Calculations on the ligand transfer F* + Ga(NMe2)3 → NMe2* + GaF(NMe2)2, which hands NMe2 to a top Mg atom (originally bonded to 5 F) on MgF2(110) (1.58 nm² cell) with r2SCAN+rVV10 yield an interatomic N-Mg distance in the activated complex (bond made by the reaction) of 2.08 Å, an interatomic Ga-F distance in the activated complex (bond made by the reaction) of 1.92 Å, a r(Ga-N) at the TS, bond broken of 3.06 Å and a lower bound on ν‡, the imaginary frequency at the saddle point of 60 cm-1.